CrMnNi14 (space group P4/mmm)
functional: r²SCAN with spin–orbit coupling
orbital moment of Cr for c-axis magnetisation: -0.009 Bohr magnetons
orbital moment of Mn for c-axis magnetisation: 0.012 Bohr magnetons
μ_orb of Cr (spins ∥ a): -0.009 Bohr magnetons
μ_orb of Mn (spins ∥ a): 0.014 Bohr magnetons

diamond cubic Si (space group Fd-3m), Bi on Si's site next to Pt on Si's site
functional: hybrid DFT (HSE06)
spin magnetic moment in the -1 charge state: 0 Bohr magnetons